{"compound": "Au2Sb2Sn", "space_group": "#166", "system": "biaxial ε_∥ = +3%, (0001) plane", "method": "PBEsol", "average volume per atom [Å^3/atom]": 24}
{"compound": "HfO4Pt", "space_group": "#12", "method": "HSE06+D3", "average volume per atom [Å^3/atom]": 12}
{"compound": "LaO8Ta2Y", "space_group": "#5", "system": "biaxial ε_∥ = +1%, (001) plane", "method": "MACE-MPA-0 (machine-learned potential)", "average volume per atom [Å^3/atom]": 13}
{"compound": "SnSrZn4", "space_group": "#216", "method": "r2SCAN", "average volume per atom [Å^3/atom]": 21}
{"compound": "BaCu2Ga2Y", "space_group": "#164", "system": "-1.2% strain applied along the [1-100] axis", "method": "PET-OMat-S (machine-learned potential)", "average volume per atom [Å^3/atom]": 23}
{"compound": "C7H3AtN4", "space_group": "#4", "system": "P = 1.5 GPa", "method": "PET-MAD-S 1.6+D3(BJ) (machine-learned potential)", "average volume per atom [Å^3/atom]": 12}
{"compound": "La3Cu2Ge4", "space_group": "C2/m", "system": "+1.2% uniaxial strain along [100]", "method": "MACE-MPA-0 (machine-learned potential)", "average volume per atom [Å^3/atom]": 23}
{"compound": "MoAlO2", "space_group": "R-3m", "system": "at 4 GPa", "method": "PET-OMAD-S (machine-learned potential)", "average volume per atom [Å^3/atom]": 11}